Simulation summary

When gaseous Te(SiH3)2 (name: bis(silyl)tellurium) is calculated with ωB97M-V without VV10//ωB97X-D3(BJ), the dipole moment is 0.59 D.
We ran ωB97X-D3(BJ) on gaseous Ta((CH3)3CN)(N(CH3)2)3 and found that its dipole moment is 1.52 D.
We ran PBE0-D3(BJ) on gaseous CrCl and found that its dipole moment is 5.22 D, its HOMO energy is -6.07 eV, its computed HOMO-LUMO gap is 3.39 eV, its zero-point energy is 2.4 kJ/mol, its standard entropy at 298 K is 251 J/(mol K) and its harmonic wavenumber of the strongest infrared band is 400 cm-1.
When gaseous CoBr(CO)3 (name: bromotricarbonylcobalt) is calculated with ωB97M-V without VV10//ωB97X-D3(BJ) (remark: a ground state's spin is unsure), the dipole moment is 4.45 D.
We ran rev-vdW-DF2 on gaseous Al6(C3H7N)6H6 (C3H7N has SMILES CC(C)[N-2]) (from the crystal with space group P-1, 4 formula units per primitive cell) and found that its dipole moment is 0.00 D, its mean Al-N bond length is 1.931 Å and its mean bridged Al-Al distance is 2.710 Å.
We ran PBE0-D3(BJ) on gaseous GaCl2(NHMe) and found that its dipole moment is 2.74 D, its HOMO energy is -7.39 eV, its computed HOMO-LUMO gap is 6.17 eV, its zero-point energy is 149.3 kJ/mol, its standard entropy at 298 K is 374 J/(mol K) and its harmonic wavenumber of the strongest infrared band is 1149 cm-1.
We ran ωB97X-D3(BJ) on gaseous Rh(SiH2Cl)(C2H4)(acac)Cl (acac: acetylacetonate) and found that its dipole moment is 4.12 D.
When gaseous TiF(NH2) (name: amidofluorotitanium) is calculated with ωB97M-V without VV10//ωB97X-D3(BJ), the dipole moment is 2.62 D.
We ran PBE0-D3(BJ) on gaseous MoO2(OMe)2 and found that its dipole moment is 3.37 D, its HOMO energy is -8.74 eV, its computed HOMO-LUMO gap is 6.93 eV, its zero-point energy is 236.8 kJ/mol, its standard entropy at 298 K is 416 J/(mol K) and its harmonic wavenumber of the strongest infrared band is 1125 cm-1.
When gaseous Nb(NtBu)Me3 is calculated with PBE0-D3(BJ), the dipole moment is 0.06 D, the HOMO energy is -7.07 eV, the computed HOMO-LUMO gap is 6.10 eV, the zero-point energy is 602.4 kJ/mol, the standard entropy at 298 K is 513 J/(mol K) and the harmonic wavenumber of the strongest infrared band is 1329 cm-1.
We ran PBE0-D3(BJ) on gaseous GaH2(NMe2) and found that its dipole moment is 0.69 D, its HOMO energy is -6.34 eV, its computed HOMO-LUMO gap is 5.43 eV, its zero-point energy is 251.4 kJ/mol, its standard entropy at 298 K is 323 J/(mol K) and its harmonic wavenumber of the strongest infrared band is 2010 cm-1.
We ran scalar-relativistic r2SCAN on a single gas-phase pair of neutral Sr and Pd atoms (lowest-energy state found, μ > 0 for Pd(δ+) polarity) and found that its dipole moment (0.7 Å apart) is -4.71 D, its dipole moment (0.8 Å apart) is -3.15 D, its dipole moment (0.9 Å apart) is -3.17 D, its dipole moment (1 Å apart) is -3.77 D, its dipole moment (1.1 Å apart) is -4.35 D and its dipole moment (1.2 Å apart) is -4.74 D.
When gaseous CdBr2 (name: cadmium dibromide) is calculated with ωB97M-V without VV10//ωB97X-D3(BJ), the dipole moment is 0.00 D.
When gaseous Si(NHtBu)2 (name: bis(tert-butylamido)silicon) is calculated with ωB97M-V without VV10//ωB97X-D3(BJ), the dipole moment is 1.68 D.
We ran scalar-relativistic r2SCAN on a single gas-phase pair of neutral Sr and Zr atoms (lowest-energy state found, μ > 0 for Zr(δ+) polarity) and found that its dipole moment (2.2 Å apart) is -2.87 D, its dipole moment (2.4 Å apart) is -1.77 D and its dipole moment (2.6 Å apart) is -0.58 D.
We ran PBE0-D3(BJ) on gaseous Cr(iPr-fmd)3 (iPr-fmd: N,N'-diisopropylformamidinato) and found that its dipole moment is 0.72 D, its HOMO energy is -5.35 eV, its computed HOMO-LUMO gap is 5.12 eV, its zero-point energy is 1710.3 kJ/mol, its standard entropy at 298 K is 886 J/(mol K) and its harmonic wavenumber of the strongest infrared band is 1652 cm-1.